Computed values

compound & case & theory & remark & result \\
\hline
the first transition state in the aqueous cleavage of the Si-Si bond of Si(SiH3)F2-SiH3 (a cluster model of silicon) by water (helped by H3PO4) & 3 further explicit waters, etchant at 1 mol/L, associative path; at this point: Si-O forms and H transfer & B3LYP-D4/C-PCM & - & Si-Si distance (bond to the leaving group) 2.350 Å; magnitude of the imaginary frequency 654 cm-1; Si-O distance (forming bond) 2.097 Å; angle between the forming bond and the bond to the leaving group 87 degrees \\
first transition state in the aqueous cleavage of the Si-Si bond of SiF-Si at a corner of a ten-atom cage cut from silicon and capped with H, as on a (111) face (a cluster model of silicon) by HF2⁻ & 3 further explicit waters, etchant at 1 mol/L, associative path; at this point: Si-F forms & B3LYP-D4/C-PCM & - & Si-Si distance (bond to the leaving group) 2.349 Å; magnitude of the imaginary frequency 95 cm-1; Si-F distance (forming bond) 2.149 Å; angle between the forming bond and the bond to the leaving group 85 degrees \\
the second intermediate in the aqueous cleavage of the Si-Si bond of SiH2(OH)-SiH2BH3⁻ (a cluster model of boron-doped silicon) by OH⁻ & 3 further explicit waters, etchant at 1 mol/L, associative path; at this point: with the bond broken and a new group on the center & B3LYP-D4/C-PCM & continuum solvation is poor at so high a charge & Si-Si distance (bond to the leaving group) 3.948 Å \\
the second intermediate in the aqueous cleavage of the Si-Si bond of Si(OH)2-Si on an edge of a ten-atom cage cut from silicon and capped with H, as on a (100) face (a cluster model of silicon) by F⁻ & 3 further explicit waters, etchant at 1 mol/L, associative path; at this point: with the bond broken and a new group on the center & B3LYP-D4/C-PCM & - & Si-Si distance (bond to the leaving group) 4.295 Å; Si-F distance (new bond) 1.631 Å; angle between the new bond and the bond to the leaving group 121 degrees \\